Computed values

## Ti$_4$CO$_5$ (space group C2/m)
r2SCAN meta-GGA results
formation energy: -2.77 eV per atom